Calculated properties

When orthorhombic AuS<sub>2</sub>Tl (space group Cmcm) is calculated with r²SCAN, the density is 6.37 g/cm³, the energy above competing phases is 76 meV/atom and the cohesive energy is 3.04 eV/atom.